[RPBE//rev-vdW-DF2] CCCHCHCHCC* → CHCHCC* + CHCC* on Mo(110) (remark: not checked against measurements): reaction energy for separately adsorbed reactants and products = -0.07 eV
[r²SCAN+rVV10//rev-vdW-DF2] CH2CH2OH* → CHCH2OH* + H* on Ru(0001) (remark: not checked against measurements): reaction energy for separately adsorbed reactants and products = -0.30 eV
[ωB97M-V//r²SCAN+rVV10] amorphous SiO2 with 4.1 OH per nm², reaction O-H* + Ru(EtCp)(NC4H4) → O-Ru(EtCp)* + pyrrole (Ru(EtCp)(NC4H4) = (ethylcyclopentadienyl)(pyrrolyl)ruthenium) at a full inhibitor layer of bis(dimethylamino)dimethylsilane (bound by SiMe2(NMe2)2 + H* → SiC4H12N* + C2H7N; 2.1 per nm²), less one molecule per cell,, 1.45 nm² cell (remark: not checked against measurements; one patch of a glass that a learned potential made; the reference layer relaxed to a lower form; the slab has a lower form): reaction energy from the separated reactants to the adsorbed products = 0.04 eV, ΔE, separated reactants → separated products = 1.19 eV
[RPBE//r²SCAN+rVV10] dimer-reconstructed Si(100)-(2×1) surface with each dimer atom capped by one Cl, etch step (*Si)2GeCl2 → the surface without it + GeCl2(g) (GeCl2 leaving; once the site has reacted with 1 Cl2; Ge in place of the reacting Si atom), simulation cell with a 1.18 nm² cross-section parallel to the surface (remark: r2SCAN+rVV10 missed its lab check on desorption; includes the strain of a crowded layer): reaction energy including product desorption = -1.21 eV, desorption energy (E_des) of the gas-phase product = -0.78 eV
[RPBE//rev-vdW-DF2] reaction Ir(EtCp)(CO)2* + O* → Ir(CO)2* + cyclo[C(CH2CH3)(O)CHCHCHCH]* on Ir(111) (remark: this method puts whole depositions too far uphill): reaction energy for separately adsorbed reactants and products = -0.29 eV